Computed values

We ran r²SCAN on Al2SSe2 (space group I41md) (-2.4% uniaxial strain along [110]) and found that its calculated direct gap Eg,dir is 3.125 eV.